With rev-vdW-DF2, we obtain for cyclo[CCH2CH2CHCHCH2CH2CH] adsorbed on Ru(0001) a nearest-neighbour C_ads–Ru_surf distance of 2.03 angstrom, a nearest-neighbour H_ads–Ru_surf distance of 1.86 angstrom, a longest C–C bond in the adsorbed species of 1.54 angstrom and a maximum C-H bond length within the adsorbate of 1.18 angstrom.

Calculations on CH3CH2CH2 on the Ru/Si-terminated CsCl-type RuSi(110) surface with rev-vdW-DF2 yield a nearest-neighbour C_ads–Ru_surf distance of 2.23 angstrom and an adsorbate C–C bond length of 1.52 angstrom.

With vdW-DF2, we obtain for C2H4 adsorbed on bare RuAl(110) (coverage 1.00 per nm², intact) a shortest interfacial C-Ru bond, adsorbate C to substrate Ru of 2.37 angstrom.